First-principles data

Ba2Sr2AsSbCl2 in P2/m by hybrid DFT (HSE06) -> mean distance between the chlorine site and the 6 closest atoms 3.421 angstrom